Calculated properties

transition-state theory on r²SCAN+rVV10 (no better than guessing on published processes) predicts that the initial uptake of bis(ethylcyclopentadienyl)ruthenium after the inhibitor trimethoxy(phenyl)silane (100 Pa; a layer with a one-molecule gap in each cell wherever it stays) on bare TiN(100) versus methylated amorphous SiO2 (a model of SiOCH), with 2.8 Si-CH3 and 1.4 OH per nm² (precursor at 10 Pa) (remark: this method missed its lab check on sticking probabilities; first steps on ideal surfaces, not a film's selectivity; one patch of a glass that a learned potential made; the slab may have a lower form; this approach missed its lab check on selectivity; uptake on SiOCH may be too high; uptake on TiN(100) is rough) has a log₁₀ of the uptake selectivity ratio, TiN(100) over SiOCH, at 250 °C of 16.2.